DFT results

## La2NiS5Ti in Cmc2_1, no. 36
r²SCAN results
absolute value of eQV_zz/h at the titanium nucleus: 24.5 MHz
max. NQR freq. (Ti): 4.87 MHz